formula	space group	functional	result	experiment
Sr6CoInSi	Immm	r2SCAN	density 3.66 g/cc; energy above the convex hull of competing phases 139 meV per atom; cohesive energy of the solid 2.68 eV atom⁻¹; Fermi-level density of states 0.35 per eV per atom	-
Mg2CdF6	R-3	r²SCAN+rVV10	density 4.33 g/cc; cohesive energy of the solid 4.41 eV atom⁻¹	-
Zr3Pt2Be	Fd-3m	r2SCAN	density 10.52 g/cc; energy above the convex hull of competing phases 114 meV per atom; cohesive energy of the solid 6.14 eV atom⁻¹; Fermi-level density of states 0.87 per eV per atom	-
Li11N4	Pm	r2SCAN	density 1.65 g/cc; cohesive energy of the solid 2.81 eV atom⁻¹; Fermi-level density of states 0.224 per eV per atom	-
NaSbSe2	Cc	r²SCAN+rVV10	density 4.62 g/cc; energy above the convex hull of competing phases 16 meV per atom; cohesive energy of the solid 3.07 eV atom⁻¹	NaSbSe2 (β, NaCl type, high-temperature modification, Fm-3m): density 4.68 g/cm³ (directly measured, not X-ray density)
RbLuMg2Se4	R-3m	r²SCAN+rVV10	density 4.69 g/cc; cohesive energy of the solid 4.16 eV atom⁻¹	-
Rb2Fe4O7	P-31m	r2SCAN	density 5.10 g/cc; cohesive energy of the solid 4.80 eV atom⁻¹	-
nitrogen(IV) oxide	P2_1/m	r²SCAN+D4	density 1.91 g/cc; energy above the convex hull of competing phases 102 meV per atom	NO2 (solid, Im-3): density 1.979 g/cm³ (78 K)